Calculated properties

Q: What does r2SCAN+D3(BJ)-ATM give for RhClIBr in C2, #5?
A: The effective mass of electrons is 1.23 mₑ.

Q: What does TASK give for GaAl3As2PSb in Pm?
A: The effective mass of electrons is 0.15 mₑ.

Q: What does WC give for CdSnO3 in P21/m, #11?
A: The effective mass of electrons is 0.20 mₑ.

Q: What does DFT-r2SCAN give for MgCdIn4O8 in F-43m, #216?
A: The effective mass of electrons is 0.23 mₑ.

Q: What does DFT-PBEsol give for Li2MgZnN2 in R3m, #160?
A: The effective mass of electrons is 0.19 mₑ.

Task: estimate the MS-PBEl result for ScNbO4 in C2/m, #12.
Answer: effective mass of electrons 1.04 mₑ

Q: What does DFT (LDA) give for CaCdHf2O6 in Imm2, #44?
A: The effective mass of electrons is 0.46 mₑ.

Q: What does DFT-r2SCAN give for SnGe2Se6 in C2/c, #15?
A: The effective mass of electrons is 0.32 mₑ.